Calculated properties

Ga₃Pd₂Y (P6/mmm, #191), (101̄1) slab, top layer Pd, then Ga by r2SCAN -> WF 4.39 eV
magnesium alanate (P3̄m1, #164) by HSE06 -> calculated monolayer band gap 6.00 eV
Au2GeS3 (Cmc21), Au and Ge on each other's sites, charge: 0 by r2SCAN+rVV10 -> swap energy ΔE_swap for two nearby atoms 2.30 eV
B₂BiFO₄ (P3₂, #145), B vacancy defect (v_B), 3a position with (x, y, z) = (0.02, 0.4, 0.45) by r2SCAN with HSE06 band edges (remark: further charges may be stable) -> no. of unpaired e⁻ (charge +3) 0.00, no. of unpaired e⁻ (charge +2) 1, no. of unpaired e⁻ (charge +1) 2, no. of unpaired e⁻ (charge -1) 0.00, no. of unpaired e⁻ (charge -2) 1, no. of unpaired e⁻ (charge -3) 0.00
yttrium thiophosphate (C2/m, #12) by r2SCAN+rVV10 -> P–S nearest-neighbor distance 2.01 Å, Y–S nearest-neighbor distance 2.69 Å
tin monosulfide (Cmc2₁, #36), (1 3 0) slab, top layer S, then Sn, from the bulk band edges by HSE06 -> CBM depth below vacuum 4.08 eV; vs expt.: SnS (Pnma): electron affinity 3.65 eV (single crystal, 300 K, XPS and IPES)
Cd₄SSeTe₂ (I4̄2m, #121), (1 1 0) slab, top layer Cd₂Te₂, then Cd₂SeS, from the bulk band edges by HSE06 -> ionization potential (IP) 6.05 eV
InLa₃O₆ (Cmc2₁, #36), La interstitial (Laᵢ) by r2SCAN with HSE06 band edges (remark: further charges may be stable) -> spectral width of the emission at T = 300 K (h⁺ capture, initial q = +1) 0.62 eV
monazite-type strontium selenate, neutral Sr vacancy defect (v_Sr), Sr-rich conditions by r2SCAN -> unrelaxed defect formation energy 13.04 eV, total magnetic moment change ΔM 2 Bohr magnetons
chalcopyrite GaInP₂, Si replacing Ga (Si_Ga) by r2SCAN with HSE06 band edges -> trap level Et − Ev (1+/0) 1.95 eV, trap depth Ec − Et (1+/0) 0.01 eV
rutile (titanium dioxide), Mg–Ga defect pair (Mg_Ti–Ga_Ti) by HSE06 (remark: sensitive to the host's soft mode; the host may rearrange around Ga_Ti–Mg_Ti(+2)) -> μ_spin(q = +2) 3 Bohr magnetons
H₃NO₆Sr₂ (P6̄2m, #189), Sr vacancy defect (v_Sr) by r2SCAN with HSE06 band edges -> emission bandwidth at 300 K for electron capture by a center of charge -1 0.79 eV
NdPS (Pnma, #62), (1 0 0) slab, top layer P, then NdS, from the bulk band edges by r2SCAN (remark: 4f levels left out) -> CBM depth below vacuum 3.80 eV
AsP (C2/m, #12), Se replacing P (Se_P), at the allowed chemical potentials that minimize its formation energy by r2SCAN+rVV10 with HSE06 band edges -> formation energy E_f of the defect with charge -1 for a Fermi level at the top of the valence band 0.85 eV
N₄Sc₃Zr (Cmmm, #65), (0 1 0) slab, top layer Sc₂N₂, then ScZrN₂ and, on the other side, top layer ScZrN₂, then Sc₂N₂ by r2SCAN -> mean specific surface energy 1.47 J/m2, average isotropic surface stress (positive = tensile) 3.0 N/m
burpalite (CaF₂Na₂O₇Si₂Zr), Na vacancy defect (v_Na), atomic position 4e: 0.11, 0.07, 0.12 by r2SCAN with HSE06 band edges (remark: further charges may be stable) -> no. of unpaired e⁻ (charge 0) 1, no. of unpaired e⁻ (charge -1) 0.00